DFT results

transition-state theory on ωB97M-V//PBE0-D3(BJ) run on gas-phase reaction Ge(NEtMe)4 → GeH(NEtMe)3 + MeN=CHMe (remark: not checked against measurements) finished: log10 of the high-pressure rate constant in s⁻¹ (200 °C) = -19.1, log10 of the high-pressure rate constant in s⁻¹ (300 °C) = -13.4, log10 of the high-pressure rate constant in s⁻¹ (400 °C) = -9.3